Computed values

AlAs [F-43m], pure-edge Lomer dislocation with b = a/2⟨110⟩, Burgers vector 1/2⟨110⟩, line along ⟨110⟩, glide plane (001), core structure: 5/7 ring, dipole array with cores 20 Å apart
functional: r²SCAN
remark: not checked against measurements; the crystal between the cell's cores is strongly sheared
shortest Al-As bond length at the As core: 2.36 angstrom
d_max(Al–As) at the As core: 2.64 angstrom
d(As-As) at the As core: 2.48 angstrom